First-principles data

| Crystal | Case | Method | Remark | ΔE_ads of the pre-reaction complex (negative when bound) [eV] | Product energy relative to the isolated reactants [eV] | Reaction energy (from the separated reactants to the product, at the best site found) [eV] |
|---|---|---|---|---|---|---|
| clean Si(001)-2×1 | reaction In(CH3)3(g) → In(CH3)2* + CH3* (dissociative adsorption; the two halves go to the two atoms of one dimer) at whichever two nearby dimer atoms give the lowest path (bare Si and bare Si), 2.36 nm² cell | RPBE//r2SCAN+rVV10 | not checked against measurements | 0.31 | -2.25 | -2.17 |